Computed values

PtFe (space group Pmma), neutral Fe-site vacancy, iron-rich, 32 atoms/cell by SevenNet-0 (machine-learned potential) -> formation energy 1.4 eV
Ti4InSbN2 (space group P-6m2) by PBEsol -> lowest optical phonon at the zone centre (negative if imaginary) 71.75 cm⁻¹
Fe2SrPAs (space group I4mm) by HSE06 -> density of states within about 0.4 eV of the Fermi level 0.299 states/eV per atom
TaS2H (space group R3m), I at the S position (site 1 of 2), 1-in-14 replacement by mBEEF (remark: doubtful: it includes the strain energy of another functional's geometry) -> substitution energy 2.3 eV
ZnAgPO4 (space group I-4) by WC -> mean electron effective mass 0.41 m_e
In2Ga6As2Bi5Sb (space group Fmm2) by PBEsol -> calculated band gap 0.0 eV
TlCuHfS3 (space group Cmcm), Ta substituting for Hf, 1 in 6 by BEEF-vdW (remark: doubtful: it includes the strain energy of another functional's geometry) -> substitution energy 2.6 eV
SnMgPAs(010) surface (space group Cc), 4.2 Å slab by r2SCAN -> ionization energy 5.8 eV
Pt2AuSn6 (space group P-31m), (10-10) surface, 17.3 Å film by SevenNet-l3i5 (machine-learned potential) -> surface energy 0.8 J/m2
HNiOCl(010) surface (space group R3m), 6.5 Å slab by r2SCAN -> ionization energy 6.7 eV
Ba4Zn6TlGaSn8 (space group I-42m) by PET-OMat-S (machine-learned potential) -> formation energy -0.4 eV/atom
Cu4RhNb (space group F-43m), Ir at the Rh position, 1-in-4 replacement by LAK -> density of states within about 0.4 eV of the Fermi level 0.346 states/eV per atom
In4Rh3 (space group R-3m), neutral interstitial In, rhodium-rich, 28 atoms/cell by BEEF-vdW (remark: doubtful: it includes the strain energy of another functional's geometry) -> formation energy 2.3 eV
Pt3Ta5 (space group Cmmm) by HSE12s -> calculated band gap 0.0 eV
Ba6Mo3WO18 (space group R3) by r2SCAN -> mean electron effective mass 3.72 m_e
Pd9Y2Te (space group P4/mmm), Fe at the Pd position (site 2 of 4), 1-in-36 replacement by PBEsol -> density of states within about 0.4 eV of the Fermi level 0.532 states/eV per atom, spin polarisation near the Fermi level -15.96 %, net spin moment of the cell 3.833 μB, largest spin moment on one atom 3.039 μB
K2PdF3Cl (space group Amm2), neutral Pd vacancy, 28-atom cell by r2SCAN -> largest spin moment on one atom 0.536 μB
GaNi2La2 (space group C2/c) by PBEsol -> bulk modulus 82 GPa
Rh3Ir (space group Pmmm), neutral Ir-on-Rh antisite (next to 2 Ir and 10 Rh), iridium-rich, 32 atoms/cell by PBEsol -> formation energy 0.0 eV
In2CdO4 (space group I41/amd), Sr at the Cd position, 1-in-4 replacement by r2SCAN -> substitution energy -3.4 eV
ordered Sn0.5Ge0.5S0.75Se1.25 (space group Pm), two-dimensional (2D) nanosheet, layer count 1 by r2SCAN+D3(BJ) -> formation energy -0.3 eV/atom
α-InCuSe2, Zn at the Cu position, 1-in-10 replacement by PBEsol (remark: doubtful) -> substitution energy -0.1 eV
BiRhSe(001) surface (space group P213), 12.6 Å slab by r2SCAN -> surface energy 0.8 J/m2
Ru3NbTaTi (space group P4mm), neutral Nb-on-Ta antisite, 24-atom supercell by r2SCAN+SOC -> density of states within about 0.4 eV of the Fermi level 0.709 states/eV per atom